Simulation summary

crystal  space group  functional  remark  result
bilayer CoPtTe4  -  r2SCAN+rVV10  this method failed a lab check: work of separation  separation work 0.704 J/m2
HfRu(111) on top of Ca(111)  -  r2SCAN+rVV10  -  interface separation energy 2.68 J/m2; shortest nearest-neighbor distance across the interface 2.71 Å; Φ(HfRu) − Φ(Ca) 1.05 eV
Pb3W/amorphous HfSiO4  -  r2SCAN with HSE06 band edges  a learned potential made the glass; doubtful  hole injection barrier 4.58 eV
orthorhombic Y-Cu-In compound Y6Cu2In  Immm  DFT (r2SCAN)  -  average volume per atom 26.7 A^3/atom
I4mm Pb2ZrTiO6(110) [perovskite (100)] on P21/c As2Se3(010)  -  r2SCAN+rVV10 with HSE06 band edges  -  valence band offset of Pb2ZrTiO6 with respect to As2Se3 0.0471 eV
Ni(100) on top of Ni3S2(10-11)  -  r2SCAN+rVV10  -  interface separation energy 2.86 J/m2; shortest nearest-neighbor distance across the interface 2.16 Å; Φ(Ni) − Φ(Ni3S2) 0.264 eV
Sc2O3(110) on top of CrSBr(001)  -  r2SCAN+rVV10  -  interface separation energy 0.413 J/m2; shortest nearest-neighbor distance across the interface 2.95 Å; interface dipole -0.180 eV
amorphous SrO/GaN  -  DFT (r2SCAN)  a learned potential made the glass  density of the dielectric 4.12 g/cm3; insulator ε_∞ 3.25
Fd-3m MgRh2O4(100) on Fd-3m ZnGa2O4(100)  -  r2SCAN+rVV10  -  interface separation energy 5.24 J/m2; shortest nearest-neighbor distance across the interface 1.97 Å; interface dipole -0.576 eV
MgAg(100) on top of TiC(100)  -  r2SCAN+rVV10  -  interface separation energy 1.67 J/m2; shortest nearest-neighbor distance across the interface 2.20 Å; Φ(MgAg) − Φ(TiC) -0.397 eV
VSi2/InAs(110)  -  r2SCAN with HSE06 band edges  this method failed a lab check: a barrier's change between two contacts on one III–V crystal; this method failed a lab check: a barrier's change between two nitrides or other such compounds on Si or Ge  electron injection barrier -0.654 eV; hole injection barrier 0.903 eV
P-3m1 BaMg2As2(0001) on F-43m GaSb(111)A  -  r2SCAN+rVV10  -  interface separation energy 1.03 J/m2; shortest nearest-neighbor distance across the interface 2.57 Å; interface dipole -1.03 eV